Computed values

LaPd3RhHg (space group R3m) by r²SCAN -> mean density of states in a window of roughly ±0.4 eV centred on EF 0.687 states/eV per atom, E_mix (ref. LaPd4Hg and LaRh4Hg, both F-43m) 27.84 meV/atom
Sn6Te5 (space group C2/m) by LDA -> mean density of states in a window of roughly ±0.4 eV centred on EF 0.406 states/eV per atom
Mg2ScTi3S8 (space group R-3m, no. 166) by HSE -> mean density of states in a window of roughly ±0.4 eV centred on EF 0.386 states/eV per atom
NiAs-type SnCu, substitutional palladium on the tin site, 12.5% Pd-doped by r²SCAN -> mean density of states in a window of roughly ±0.4 eV centred on EF 0.349 states/eV per atom
NpAsSe (space group P4/nmm, no. 129), neutral missing neptunium atom, 24-atom supercell by r²SCAN -> mean density of states in a window of roughly ±0.4 eV centred on EF 0.617 states/eV per atom, spin polarization near EF 66.20 %, net spin magnetization integrated over the cell 23.52 μ_B, largest atomic spin magnetic moment 3.529 μ_B
MgSc2Zn (space group P4mm, no. 99), substitutional gallium on the zinc site, 1 of 8 replaced by HISS -> mean density of states in a window of roughly ±0.4 eV centred on EF 0.556 states/eV per atom
TiMo2AlC2 (space group P63/mmc), Pb substituting for Mo, 1 in 16 by HSE -> mean density of states in a window of roughly ±0.4 eV centred on EF 0.354 states/eV per atom
Heusler VNi2Ga by r²SCAN -> mean density of states in a window of roughly ±0.4 eV centred on EF 0.871 states/eV per atom
Nb10Ge7 (space group P-31m, no. 162) by GGA-PBEsol -> mean density of states in a window of roughly ±0.4 eV centred on EF 0.528 states/eV per atom
MgLaCu2Si2 (space group C2/m, no. 12), neutral antisite magnesium on the silicon sublattice, 24-atom supercell by LDA -> mean density of states in a window of roughly ±0.4 eV centred on EF 0.328 states/eV per atom
LaRuNiGa2 (space group P4/nmm, no. 129) by BEEF-vdW -> mean density of states in a window of roughly ±0.4 eV centred on EF 0.692 states/eV per atom
Hf2VS4Se2 (space group P-3m1, no. 164) by rVV10 -> mean density of states in a window of roughly ±0.4 eV centred on EF 0.317 states/eV per atom, spin polarization near EF 64.62 %, largest atomic spin magnetic moment 1.208 μ_B
Ge3Si5C6 (space group Cm, no. 8) by TASK -> mean density of states in a window of roughly ±0.4 eV centred on EF 0.103 states/eV per atom
ScHfZr2 (space group Pnma) by r2SCAN+rVV10+SOC -> mean density of states in a window of roughly ±0.4 eV centred on EF 0.929 states/eV per atom
Ta5Nb3C2N2 (space group P3m1, no. 156), neutral missing niobium atom (site 2 of 3), 48-atom supercell by LDA -> mean density of states in a window of roughly ±0.4 eV centred on EF 0.417 states/eV per atom
gamma-CuTi-type TiAg, substitutional yttrium on the titanium site, 1 of 16 replaced by MS1 -> mean density of states in a window of roughly ±0.4 eV centred on EF 0.527 states/eV per atom
TiMoS2Se2 (space group P3m1, no. 156) by HISS -> mean density of states in a window of roughly ±0.4 eV centred on EF 0.099 states/eV per atom
MnCo2Al4 (space group R-3m, no. 166), neutral antisite cobalt on the manganese sublattice, 42-atom supercell by GGA-PBEsol -> mean density of states in a window of roughly ±0.4 eV centred on EF 0.532 states/eV per atom, spin polarization near EF -0.54 %, net spin magnetization integrated over the cell 2.859 μ_B, largest atomic spin magnetic moment 2.664 μ_B
Ti3NbC2N2 (space group Pm), Sb substituting for Nb (next to 4 C and 2 N), 1 in 4 by r2SCAN+SOC -> mean density of states in a window of roughly ±0.4 eV centred on EF 0.359 states/eV per atom
TiNi4Cu (space group F-43m, no. 216), substitutional hafnium on the titanium site, 1 of 4 replaced by GGA-PBEsol -> mean density of states in a window of roughly ±0.4 eV centred on EF 0.741 states/eV per atom
RuSn2 (space group I4/mcm), Fe substituting for Ru, 25% Fe by GGA-PBEsol -> mean density of states in a window of roughly ±0.4 eV centred on EF 0.679 states/eV per atom, spin polarization near EF -20.45 %, net spin magnetization integrated over the cell 2.23 μ_B, largest atomic spin magnetic moment 2.080 μ_B
CaMg5AlIn (space group C2/c, no. 15) by r²SCAN (remark: doubtful) -> mean density of states in a window of roughly ±0.4 eV centred on EF 0.315 states/eV per atom
Ni3Au5 (space group Cmmm, no. 65), substitutional silver on the nickel site (next to 8 Au and 4 Ni), 1 of 12 replaced by r²SCAN -> mean density of states in a window of roughly ±0.4 eV centred on EF 0.777 states/eV per atom, spin polarization near EF -58.80 %, largest atomic spin magnetic moment 0.769 μ_B
LaY3Ga4 (space group P4/mmm) by r2SCAN+rVV10+SOC -> mean density of states in a window of roughly ±0.4 eV centred on EF 0.447 states/eV per atom